DFT results

## TaNb₃P₄ (space group P2₁/m, monoclinic), pressure: 3 GPa
DFT-PBEsol results
lattice parameter along the a axis: 7.428 Å
length of lattice vector b: 4.788 Å
unit-cell parameter c: 8.239 Å
mass per unit volume: 7.734 g cm⁻³
avg. NN distance r_NN: 2.415 Å
⟨d_NN⟩ (P site, 6-fold coordination): 2.540 Å

## Ba₂Zr₂N₅ (space group P4/mmm, tetragonal)
DFT-r2SCAN results
lattice parameter along the a axis: 4.184 Å
unit-cell parameter c: 9.084 Å
mass per unit volume: 5.505 g cm⁻³
avg. NN distance r_NN: 2.290 Å

## CoPdNi₄ (space group C2/m, monoclinic), -3% uniaxial deformation along [100]
DFT-PBEsol results
lattice parameter along the a axis: 10.46 Å
length of lattice vector b: 2.561 Å
unit-cell parameter c: 5.121 Å
mass per unit volume: 9.966 g cm⁻³
avg. NN distance r_NN: 2.440 Å
min. Pd–1NN distance: 2.531 Å

## GaBPAs (space group Pmm2)
DFT-r2SCAN results
lattice parameter along the a axis: 3.547 Å
length of lattice vector b: 3.596 Å
unit-cell parameter c: 5.256 Å
mass per unit volume: 4.617 g cm⁻³
avg. NN distance r_NN: 2.148 Å